Calculated properties

At the GGA-PBEsol level, the (112̄0) norsethite BaMgC₂O₆ surface (space group #166) (film thickness 10.1 Å) shows a theoretical minimum direct band gap of 3.892 eV.

At the GGA-PBE level, vanadium hafnium sulfide (VHfS₄) (space group #10) shows an electronic DOS in a window of about ±0.2 eV centered on the Fermi energy of 0.440 states/eV per atom, a spin polarization P close to the Fermi level of 89.49 % and a largest single-site spin moment (m_max) of 1.314 Bohr magnetons.